Computed values

PET-OMat-S (machine-learned potential) predicts that Co2AlGe (space group Fm-3m) has a Hill shear modulus of 62.37 GPa, a Hill-averaged Young's modulus of 165.7 GPa, an elastic tensor component C11 of 215.2 GPa, an elastic tensor component C12 of 133.0 GPa, an elastic tensor component C44 of 82.48 GPa and a Poisson's ratio (Voigt–Reuss–Hill average) of 0.328. HSE06 predicts that Bi₂KNaO₁₂Ti₄ (space group Amm2, No. 38) has a calculated minimum direct energy gap of 4.094 eV. PBEsol+DMFT gives NiO₃Zr (space group R-3, No. 148) a maximum long-time d-shell magnetic moment in the paramagnetic phase of 1.883 Bohr magnetons and a maximum instantaneous local moment of a d shell of 1.917 Bohr magnetons. HSE06 predicts that CuS₂Sc₅Se₆ (space group R3m, No. 160) has a calculated minimum direct energy gap of 1.938 eV.